## titanium silicide (Ti$_5$Si$_3$) [P6$_3$/mcm], Ge$_{Si}$
DFT-r2SCAN results
remark: not checked against measurements
solution energy (against bulk Ge and bulk Si): 0.15 eV

## non-crystalline MgAl$_2$O$_4$, one He atom, lowest-energy site in one cell, centered 2.67 Å from the nearest atom of the pristine glass, shortest contact He–O 2.69 Å
r2SCAN on r2SCAN+rVV10 geometries results
remark: not checked against measurements; a learned potential made the glass
solution energy (from the free gas, negative if bound): 0.09 eV

## cobalt silicide (CoSi$_2$) [Fm$\bar{3}$m], Cd$_{i}$
optB86b-vdW on r2SCAN geometries results
remark: not checked against measurements; it pushes an atom of Co off its site
solution energy (against bulk Cd): 3.27 eV

## H$_{12}$Si$_{108}$ model of a-Si:H with 10% H, one Xe atom, lowest-energy site in one cell, centered 2.13 Å from the nearest atom of the pristine glass, shortest contact Xe–H 2.62 Å
PBE0-D3(BJ) on r2SCAN+rVV10 geometries results
remark: not checked against measurements; a learned potential made the glass
solution energy (from the free gas, negative if bound): 0.35 eV

## molybdenum silicide (MoSi$_2$) [I4/mmm], Sc$_{Mo}$, chemical-potential range limited by precipitation of the pure elements or by vacancies forming spontaneously, without other compounds as competing phases
DFT-r2SCAN results
remark: not checked against measurements; may not be converged with the cell's size
solution energy (Mo-rich, Sc from bulk Sc): 1.92 eV
solution energy (Si-rich, Sc from bulk Sc): 0.51 eV

## molybdenum carbide (MoC) [P$\bar{6}$m2], Li$_{i}$
PBEsol on r2SCAN geometries results
remark: not checked against measurements
solution energy (against bulk Li): 2.40 eV

## Nb-Al compound NbAl$_3$ [I4/mmm], nitrogen trapped by the aluminum vacancy, energetically most favorable Al site, N adjacent to 3 Al and 2 Nb, including the cost of creating the vacancy, relative to gas-phase N$_2$ and elemental Al
r2SCAN+rVV10 on rescaled r2SCAN geometries results
remark: not checked against measurements
solution energy (without zero-point energy): 1.72 eV
solution energy (with zero-point energy from r2SCAN): 1.74 eV

## Pd2Si [P-62m], K on Si's site, the lowest of the inequivalent sites
RPBE on r2SCAN geometries results
remark: not checked against measurements
solution energy (against bulk K and bulk Si): 3.42 eV

## niobium silicide (NbSi$_2$) [P6$_2$22], Ti$_{Nb}$
DFT-r2SCAN results
remark: not checked against measurements
solution energy (against bulk Ti and bulk Nb): -0.03 eV

## nickel silicide (Ni$_2$Si) [Pnma], Ar$_{i}$, lowest-energy site, relative to Ar gas
PBEsol on rescaled r2SCAN geometries results
remark: not checked against measurements; the whole cell distorts with the interstitial, so it may depend much on the cell's size; the small cell strains the interstitial, raising its energy
solution energy (without zero-point energy): 10.84 eV
solution energy (with zero-point energy from r2SCAN): 10.88 eV

## tantalum nitride (Ta$_2$N) [P$\bar{3}$1m], Pt$_{N}$, lowest-energy inequivalent site
DFT-r2SCAN results
remark: not checked against measurements
solution energy (against bulk Pt and N2): 7.31 eV

## iridium silicide (IrSi) [Pnma], Be$_{Si}$, chemical-potential range limited by precipitation of the pure elements or by vacancies forming spontaneously, without other compounds as competing phases
RPBE on r2SCAN geometries results
remark: not checked against measurements
solution energy (Ir-rich, Be from bulk Be): -0.21 eV
solution energy (Si-rich, Be from bulk Be): 1.12 eV

## tungsten carbide (WC) [P$\bar{6}$m2], Ga$_{i}$
PBEsol on r2SCAN geometries results
remark: not checked against measurements
solution energy (against bulk Ga): 8.04 eV

## nickel silicide (Ni$_3$Si) [Pm$\bar{3}$m], Mo$_{Si}$, chemical-potential range limited by precipitation of the pure elements or by vacancies forming spontaneously, without other compounds as competing phases
PBEsol on r2SCAN geometries results
remark: not checked against measurements
solution energy (Ni-rich, Mo from bulk Mo): -0.05 eV
solution energy (Si-rich, Mo from bulk Mo): 2.07 eV

## zirconium silicide (ZrSi$_2$) [Cmcm], Au$_{Zr}$, chemical-potential range limited by precipitation of the pure elements or by vacancies forming spontaneously, without other compounds as competing phases
PBEsol on r2SCAN geometries results
remark: not checked against measurements
solution energy (Zr-rich, Au from bulk Au): 4.05 eV
solution energy (Si-rich, Au from bulk Au): 1.77 eV

## Hf [P6$_3$/mmc], F–vacancy complex, F coordinated by 3 Hf, vacancy formation energy included, F referenced to gas-phase F$_2$
RPBE on rescaled r2SCAN geometries results
remark: not checked against measurements
solution energy (without zero-point energy): -1.62 eV
solution energy (with zero-point energy from r2SCAN): -1.60 eV